Q: What does r²SCAN give for a neutral Ti vacancy in hexagonal TiAl3 (P63/mmc, No. 194) (48-atom simulation cell, Al-rich chemical potentials)?
A: The ΔEf is -0.3 eV.

Q: What does MACE-MPA-0 (machine-learned potential) give for orthorhombic V5InC2 (Immm, No. 71)?
A: The formation enthalpy is -0.3 eV/atom.

Task: estimate the r2SCAN+rVV10 result for Co substituting for Ni in MnRh4NiGa2 (P4/mmm) (1 in 4).
Answer: N(E) within ~0.4 eV of EF 0.437 states/eV per atom, spin polarization near EF -26.84 %, total spin moment per cell 28.56 μB and largest local magnetic moment (spin contribution) 3.925 μB

Q: What does OFR2 give for the (110) face of cubic ZrCoNiZn (F-43m, No. 216) (thickness t = 8.5 Å)?
A: The E_vac − EF is 4.0 eV.

Task: estimate the HSE06 result for the (001) face of monoclinic Y2SnTe4 (C2/m, No. 12) (thickness t = 20.3 Å) (remark: doubtful: it includes the strain energy of another functional's geometry).
Answer: E_surf 0.9 J/m^2

Task: estimate the LDA result for a neutral Ge vacancy (site 5 of 5) in orthorhombic ordered Sn0.1Ge0.9 (Imm2, No. 44) (30-atom simulation cell, Ge-rich chemical potentials) (remark: doubtful: it includes the strain energy of another functional's geometry).
Answer: ΔEf 2.9 eV

Q: What does HSE06 give for a Mg-for-Ba substitution (site 2 of 3) in γ-Ba4Ta2O9 (P63/m, No. 176) (1-in-8 replacement)?
A: The calculated maximum bandgap in the neighbourhood of the Fermi energy is 5.418 eV and the calculated energy separation between the highest filled and lowest empty states is 5.418 eV.

Task: estimate the rVV10 result for rhombohedral BaTl2S2 (R-3m, No. 166).
Answer: Hill shear modulus 15.59 GPa, polycrystalline Young's modulus (Hill) 39.76 GPa, second-order elastic constant C11 56.01 GPa, second-order elastic constant C12 19.92 GPa, second-order elastic constant C13 22.08 GPa and second-order elastic constant C33 33.07 GPa

Task: estimate the HISS result for a freestanding sheet of monoclinic Hf2TaSe3Te3 (Cm, No. 8) (2-layer stack).
Answer: calculated bandgap energy 0.0 eV

Q: What does r²SCAN give for the (010) face of orthorhombic FePd6Au5 (Cmmm, No. 65) (thickness t = 6.0 Å)?
A: The spin polarization near EF is -33.51 % and the largest local magnetic moment (spin contribution) is 3.670 μB.

Task: estimate the r²SCAN result for SrPd2Ga (R-3m).
Answer: a-axis lattice constant 5.718 Å and lattice constant c 24.66 Å

Task: estimate the HSE06 result for a Sb-for-Se substitution (site 1 of 2) in monoclinic ordered Mg0.125Cd0.875Se0.375Te0.625 (Cm, No. 8) (1-in-6 replacement).
Answer: calculated maximum bandgap in the neighbourhood of the Fermi energy 1.093 eV and calculated energy separation between the highest filled and lowest empty states 0.000 eV

Task: estimate the HSE06 result for the (100) face of tetragonal Hf2Co2In (P4/mbm, No. 127) (thickness t = 10.6 Å).
Answer: N(E) within ~0.2 eV of EF 0.433 states/eV per atom

Q: What does HSE06 give for a Mo-for-Nb substitution in monoclinic NbAsTe (C2/m, No. 12) (1-in-10 replacement)?
A: The N(E) within ~0.4 eV of EF is 0.460 states/eV per atom.

Q: What does PET-OMat-S (machine-learned potential) give for MgCdZnSe3 (Imm2)?
A: The Hill shear modulus is 18.96 GPa, the polycrystalline Young's modulus (Hill) is 50.21 GPa, the νH is 0.324, the longitudinal wave velocity of the polycrystalline aggregate is 4.005 km/s, the S-wave velocity of the polycrystalline material is 2.042 km/s and the elastic Debye temperature θD is 227.9 K.

Q: What does r2SCAN+rVV10 give for a freestanding sheet of monoclinic ordered Hf0.75Ti0.25SSe (Cm, No. 8) (layer count 1)?
A: The formation enthalpy is -1.6 eV/atom.

Q: What does r²SCAN give for Hf substituting for Ta in KGeTaS5 (P-1) (1 in 6)?
A: The substitution energy is -0.5 eV.

Q: What does r²SCAN give for monoclinic Sr5SnSe6 (C2/m, No. 12) (remark: doubtful)?
A: The electron effective mass m* is 0.41 m₀.

Q: What does PET-OMat-S (machine-learned potential) give for monoclinic GaBAl3N5 (Cm, No. 8) (remark: doubtful: the cell and its end members may not have kept one structure)?
A: The alloy formation enthalpy from the Imm2 parent compounds Ga2Al3N5 and B2Al3N5 is 35.55 meV per atom.

Q: What does PBEsol+D3(BJ) give for Cu4Hg2SiGeS4Se4 (P1) (remark: doubtful: it includes the strain energy of another functional's geometry)?
A: The alloy formation enthalpy from the C2 parent compounds Cu2HgGeS2Se2 and Cu2HgSiS2Se2 is 1.453 meV per atom.

Task: estimate the LDA result for a neutral Al interstitial in cubic VAl12 (Im-3, No. 204) (52-atom simulation cell, Al-rich chemical potentials) (remark: doubtful: it includes the strain energy of another functional's geometry).
Answer: ΔEf 1.2 eV

Task: estimate the SG4 result for the (010) face of triclinic BaSn2Te3 (P-1, No. 2) (thickness t = 20.9 Å).
Answer: EA 4.5 eV

Task: estimate the PBEsol result for the (11-20) face of rhombohedral In2CoNiSb2 (R3m, No. 160) (thickness t = 8.7 Å).
Answer: E_surf 0.9 J/m^2

Q: What does SOGGA give for a Bi-for-Ba substitution (8-fold site) in monoclinic Ba2TiO4 (P21/c, No. 14) (1-in-8 replacement)?
A: The total spin moment per cell is 0.999 μB and the largest local magnetic moment (spin contribution) is 0.372 μB.

Q: What does r²SCAN give for tetragonal ordered Ba0.5Ca0.5Mg2Au3 (I4/mmm, No. 139)?
A: The mass per unit volume is 9.748 g/cm^3, the average nearest-neighbor distance is 2.902 Å, the a-axis lattice constant is 4.867 Å, the lattice constant c is 20.95 Å, the average distance between Ca and its 14 nearest neighbours is 3.388 Å and the average distance between Ba and its 14 nearest neighbours is 3.403 Å.

Q: What does MS0 give for trigonal Nd2O2S (P-3m1, No. 164)?
A: The largest local magnetic moment (spin contribution) is 2.544 μB.

Task: estimate the OFR2 result for the (110) surface of HfAu2Zn (Fm-3m) (9.2 Å film) (remark: doubtful: it includes the strain energy of another functional's geometry).
Answer: E_surf 1.4 J/m^2

Task: estimate the PBEsol result for an Au-for-Nb substitution in hexagonal Nb3Te4 (P63/m, No. 176) (8.33% Au doping).
Answer: N(E) within ~0.4 eV of EF 0.451 states/eV per atom

Task: estimate the optB88-vdW result for a W-for-Hf substitution (14-fold site) in monoclinic Hf4O (C2/c, No. 15) (1-in-24 replacement).
Answer: N(E) within ~0.4 eV of EF 0.635 states/eV per atom

Q: What does PBEsol give for cubic ordered ZrRhSb0.75As0.25 (P-43m, No. 215)?
A: The hole conductivity effective mass (directional harmonic mean) is 0.419 m₀, the Hill shear modulus is 67.55 GPa, the polycrystalline Young's modulus (Hill) is 176.8 GPa, the highest Γ-point phonon frequency of the simulation cell is 233.8 1/cm, the alloy formation enthalpy from the F-43m parent compounds ZrRhSb and ZrRhAs is 15.43 meV per atom and the νH is 0.309.

Q: What does r²SCAN give for the (101) surface of Ir3Ga2Al (P4/mmm) (8.6 Å film)?
A: The E_surf is 2.2 J/m^2.

Q: What does SCAN+rVV10 give for tetragonal Fe13SnGe2 (P4/mmm, No. 123) (remark: doubtful: it includes the strain energy of another functional's geometry)?
A: The formation enthalpy is -0.1 eV/atom.